DFT results

CsB3Se5 (P21/c), gap: HSE06, wavelength: 589, thickness: 500
functional: DFT-r2SCAN
calculated Kane energy parameter of the lowest vertical band-to-band transition: 0.02 eV

BaCu2O4 (Cmmm)
functional: r²SCAN+rVV10
calculated Kane energy parameter of the lowest vertical band-to-band transition: 0.04 eV

α-magnesium nitride
functional: DFT-r2SCAN
calculated Kane energy parameter of the lowest vertical band-to-band transition: 8.80 eV

Ga2GeTe (I-42d), gap: HSE06, wavelength: 1550, thickness: 500
functional: DFT-r2SCAN
calculated Kane energy parameter of the lowest vertical band-to-band transition: 11.39 eV

Na2MgSnS4 (P2/m)
functional: r²SCAN+rVV10
calculated Kane energy parameter of the lowest vertical band-to-band transition: 0.54 eV

AgThNTe (P4/nmm), gap: HSE06, wavelength: 795, thickness: 500
functional: DFT-r2SCAN
calculated Kane energy parameter of the lowest vertical band-to-band transition: 4.50 eV

LiGaAs4 (F222)
functional: r²SCAN+rVV10
calculated Kane energy parameter of the lowest vertical band-to-band transition: 1.88 eV

HgIn2Te4 (P-42m)
functional: r²SCAN+rVV10
calculated Kane energy parameter of the lowest vertical band-to-band transition: 8.67 eV
calculated absorption onset offset E_onset − E_g: 0.06 eV